First-principles data

At the r2SCAN meta-GGA level, Rh2MgSi (Fm-3m, #225) shows a net magnetization of 0.0 μB/atom.
According to r2SCAN meta-GGA, TiMg6O8 (Fm-3m, #225) has a net magnetization of 0.0 μB/atom.
At the r2SCAN meta-GGA level, OsCrTa2 (Fm-3m, #225) shows a net magnetization of 0.0 μB/atom.
At the r2SCAN meta-GGA level, Hf2LiH6 (Immm, #71) shows a net magnetization of 0.0 μB/atom.
According to r2SCAN+rVV10, barium triselenide (BaSe3) (P-421m, #113) has a net magnetization of 0.0 μB/atom.
According to r2SCAN meta-GGA, ordered Hf0.5Ti0.5C (R-3m, #166) has a net magnetization of 0.0 μB/atom.
According to r2SCAN meta-GGA, PrKSiS4 (P21, #4) (remark: 4f moments left out) has a net magnetization of 0.0 μB/atom.
According to r2SCANh, delafossite CuScO2 (R-3m) has a net magnetization of 0.0 μB/atom.
According to r2SCAN meta-GGA, α-cadmium diphosphide has a net magnetization of 0.0 μB/atom.
At the r2SCAN meta-GGA level, CaPd5As2 (Immm) shows a net magnetization of 0.0 μB/atom.
According to r2SCAN meta-GGA, Th2PbC2 (C2/c) has a net magnetization of 0.0 μB/atom.
According to r2SCAN+rVV10, La2NiGa (Amm2) has a net magnetization of 0.0 μB/atom.
At the r2SCAN meta-GGA level, 6H-Ta2Ba4O9 (P63/m, #176) shows a net magnetization of 0.0 μB/atom.
At the r2SCAN meta-GGA level, lithium metaarsenate (LiAsO3) (R3c, #161) shows a net magnetization of 0.0 μB/atom.
At the r2SCAN meta-GGA level, Zn2CdMgS4 (I-42m, #121) shows a net magnetization of 0.0 μB/atom.
According to r2SCAN+D4, 1T-titanium(IV) telluride has a net magnetization of 0.0 μB/atom.
At the r2SCAN meta-GGA level, Ni5Co2 (C2/m, #12) shows a net magnetization of 1.1 μB/atom.
At the r2SCAN meta-GGA level, Ga2PtCa (Cmcm, #63) shows a net magnetization of 0.0 μB/atom.
According to r2SCAN meta-GGA, WC-type molybdenum monocarbide has a net magnetization of 0.0 μB/atom.
At the r2SCAN meta-GGA level, Hf5ScN5 (C2/m, #12) shows a net magnetization of 0.0 μB/atom.
According to DFT (PBEsol), La2Rh6B (Fm-3m) has a net magnetization of 0.0 μB/atom.
According to r2SCAN+D4, ZrAsTe (Immm, #71) has a net magnetization of 0.0 μB/atom.
At the r2SCAN meta-GGA level, Ti2N (P4/nmm) shows a net magnetization of 0.0 μB/atom.
According to r2SCAN meta-GGA, ZnSc3N (Imma, #74) has a net magnetization of 0.0 μB/atom.